Computed values

Calculations on SnNbS2Se2 in P3m1 with r²SCAN+D3(BJ) yield a volume of 22.3 Å³/atom. Calculations on Sn3Si5 in C2/c ([100] axis strained by -3.6%, remaining dimensions unchanged) with PBE0@PBE yield a calculated minimum vertical band gap of 1.367 eV. Calculations on HfTi7Si8 in Pm (under uniaxial strain of -1% in the [010] direction) with r2SCAN yield a calculated energy gap of 0.00 eV. Calculations on a free-standing 2D crystal of Hf2Zr3S10 (isotropic in-plane strain of -1.2%) with PET-MAD-S 1.6 (machine-learned potential) yield a softest optical mode frequency at q = 0 (negative if unstable) of 26.03 cm-1.